Computed values

At the HSE06 level, the complex formed by a B-on-Al substitution and a N self-interstitial in wurtzite AlN (charge +2, spin 1/2, about Cs symmetry, nucleus: N with 1 N at 1.41 Å and 3 Al at 1.94 to 2.21 Å, 1.41 Å from the atom with the most spin) shows an isotropic ¹⁴N hfcc of 2.08 MHz, a nitrogen-14 anisotropic hyperfine parameter (A∥ − a)/2 of 7.47 MHz, a quadrupolar coupling constant C$_{Q}$ for nitrogen-14 of 5.55 MHz, an electric field gradient asymmetry parameter of 0.23, a local spin population from Voronoi analysis of 0.119 electrons and a local s-channel spin population (PAW-sphere projection) of 0.002 electrons.